First-principles data

| formula | space group | theory | L* (CIELAB colour) | colour parameter a* | CIELAB b* (+ yellow, − blue) | C*$_{ab}$ |
|---|---|---|---|---|---|---|
| La$_{2}$Ni$_{3}$Rh | R$\bar{3}$m, rhombohedral | r²SCAN | 77 | 1 | -4 | 4 |
| Ca$_{2}$Ga$_{4}$Pd$_{5}$ | Fmmm, orthorhombic | r²SCAN | 82 | -1 | 8 | 8 |
| Sc2RhGa3 | P63/mmc | r²SCAN | 77 | 0.00 | 8 | 8 |
| GeSb$_{4}$Se$_{3}$Y$_{8}$ | R$\bar{3}$m, rhombohedral | r²SCAN+rVV10 | 65 | 1 | -1 | 1 |
| BaIrMg | P4/nmm, tetragonal | r²SCAN | 77 | -1 | 2 | 2 |
| MnRh$_{4}$Sc$_{3}$ | R$\bar{3}$m, rhombohedral | r²SCAN | 75 | 4 | 12 | 12 |
| VMnNiPt | Pmmm | r²SCAN | 85 | -2 | 4 | 5 |
| Sc4GaSiN2 | P-6m2 | r²SCAN | 77 | 0.00 | 5 | 5 |
| GeTe$_{4}$Zr$_{4}$ | C2/m, monoclinic | r²SCAN+rVV10 | 72 | 1 | 9 | 10 |
| Mg3Ag2Au2 | C2/m | r²SCAN | 89 | 1 | -2 | 3 |
| InNi$_{9}$Sb$_{2}$ | P4/mmm, tetragonal | r²SCAN | 83 | 0.00 | 13 | 13 |
| BaCaZn | I4mm | r²SCAN | 84 | -4 | 12 | 13 |
| RhSc$_{2}$Si$_{2}$ | P4/mbm, tetragonal | r²SCAN | 74 | 0.00 | -3 | 3 |
| Al$_{2}$AuRh | Amm2, orthorhombic | r²SCAN | 79 | -1 | 5 | 5 |
| BiLaSe | P4/nmm, tetragonal | r²SCAN+rVV10 | 69 | 0.00 | 6 | 6 |
| CHfSnTi$_{2}$ | P4/mmm, tetragonal | r²SCAN | 75 | -4 | 5 | 7 |